DFT results

crystal; functional; Eckart transmission coefficient for the highest-energy transition state at 100 °C; Eckart transmission coefficient for the highest-energy transition state at 200 °C; Eckart transmission coefficient for the highest-energy transition state at 300 °C; Eckart transmission coefficient for the highest-energy transition state at 400 °C
gas-phase reaction AlF₃ + HCl → AlClF₂ + HF; ωB97M-V//ωB97X-D3(BJ); 1; 1; 1; 1
the gas-phase abstraction SnCl4 + SiH3 → SnCl3 + SiH3Cl; ωB97M-V//ωB97X-D3(BJ); 1; 1; 1; 1